DFT results

Crystal  Symmetry  Theory  V_MLIP (MLIP-relaxed geometry, not DFT-relaxed) [Å^3/atom]  MLIP formation energy (MLIP-relaxed structure, no DFT relaxation) [eV per atom]  MLIP energy above competing phases (MLIP-relaxed structure, no DFT relaxation) [meV per atom]
AlHf2SiSe2  P-4m2  a learned potential, on a structure that the potential relaxed and DFT didn't  18.32  -1.070  23
Ca12Pd12Cu12Zn8Ga  Pm-3m  a learned potential, on a structure that the potential relaxed and DFT didn't  18.07  -0.421  66
Ir2Sn2Ge  P-3m1  a learned potential, on a structure that the potential relaxed and DFT didn't  18.20  -0.142  193
Ti10TaPt2B18  Cmmm  a learned potential, on a structure that the potential relaxed and DFT didn't  9.41  -0.985  41
Mo4Re5Zn6  P-3c1  a learned potential, on a structure that the potential relaxed and DFT didn't  14.92  0.156  187
NiZr14P6Te14  P-3c1  a learned potential, on a structure that the potential relaxed and DFT didn't  25.25  -1.143  79
Na7GdBeGa6Ge5H8B2O24  P1  a learned potential, on a structure that the potential relaxed and DFT didn't  13.69  -1.848  129
MgW2N3  P63/mmc  a learned potential, on a structure that the potential relaxed and DFT didn't  9.78  -0.661  95